DFT results

| compound | space group | theory | remark | E$_{f}$ [eV atom⁻¹] |
|---|---|---|---|---|
| cubic CuSc$_{3}$ | Pm$\bar{3}$m, no. 221 | LAK | doubtful: it includes the strain energy of another functional's geometry | 0.08 |